{"compound": "PbZnS2", "space_group": "P-4m2", "method": "HSE06", "computed minimum vertical band gap [eV]": 2.289}